Y2Bi12O14(TeO3)4Te2S (Fmm2) | r2SCAN+rVV10 | net magnetization: 0.0 μB/atom
ScIr2O6 (No. 162) | DFT (r2SCAN) | net magnetization: 0.0 μB/atom
Ca3Al2Si3S12 (No. 230) | DFT (r2SCAN) | net magnetization: 0.0 μB/atom
iron germanium sulfide (No. 82) | DFT (r2SCAN) | net magnetization: 0.0 μB/atom
ZnGaPS (No. 160) | DFT (r2SCAN) | net magnetization: 0.0 μB/atom
ScHgPb (F-43m) | DFT (r2SCAN) | net magnetization: 0.0 μB/atom
Ba2InNpS6 (No. 14) | DFT (r2SCAN) | net magnetization: 0.2 μB/atom
LiMgGa10O16 (No. 20) | DFT (r2SCAN) | net magnetization: 0.0 μB/atom
YCBr (No. 12) | r2SCAN+D4 | net magnetization: 0.0 μB/atom
Ta4Si2C5 (No. 166) | DFT-PBEsol | net magnetization: 0.0 μB/atom
CsBaBiUO7 (No. 74) | hybrid DFT (HSE06) | net magnetization: 0.0 μB/atom
Cs6Lu8O12(O2)3 (P-1) | DFT (r2SCAN) | net magnetization: 0.0 μB/atom